Simulation summary

Calculations on interstitial Co in α-Al2O3 (space group R-3c) (charge +2, spin 3/2, about Ci symmetry, nucleus: Al with 6 O at 1.81 to 2.08 Å, 2.84 Å from the atom with the most spin, mean of 2 alike) with DD-PBE0 on HSE06 geometries yield a ²⁷Al quadrupolar coupling constant of -2.68 MHz and an atomic spin population (Voronoi partitioning) of -0.001 electrons.